| compound | space group | system | theory | remark | result |
|---|---|---|---|---|---|
| BaAl2ZrO6 | P21/c | at 2.5 GPa | HSE06@PBE | - | theoretical band gap 5.80 eV |
| Sc3RhCo2 | P4/mmm | - | rMS-RPBEl | doubtful: the cells may be in different spin or electronic states, so their differences needn't come from the stated change | density of states within about 0.4 eV of the Fermi level 0.464 states/eV per atom |
| ZrMoNi2Si4 | P4mm | - | DFT-r2SCAN | - | volume 14.0 Å³ per atom |
| K2NaGeOF5 | I4mm | - | DFT-r2SCAN | - | volume 13.8 Å³ per atom |
| SiGe7 | P-4m2 | at 6 GPa | DFT-PBEsol | - | volume 21.0 Å³ per atom |
| TiCo5 | F-43m | - | DFT-r2SCAN | doubtful | volume 11.8 Å³ per atom |
| Sc8HfP6 | R-3 | at 1.5 GPa | DFT-PBEsol | - | volume 19.4 Å³ per atom |
| ZnBi2O6 | Pnnm | on the lattice of NiBi2O6 | DFT-PBEsol | - | median energy of the optical transitions 1.513 eV |
| Nb6C5N | P-31m | - | DFT (LDA) | - | density of states within about 0.4 eV of the Fermi level 0.447 states/eV per atom |
| Y2Pt3PdGa2 | P3m1 | - | DFT-HSE06 | - | theoretical band gap 0.00 eV |
| LaCdPS | R-3m | +5.4% shear strain between [0001] and [1-100] | DFT-HSE06 | - | theoretical band gap 1.14 eV |
| Na4Y2ScInS8 | C2/m | - | DFT-HSE06 | - | theoretical band gap 2.21 eV |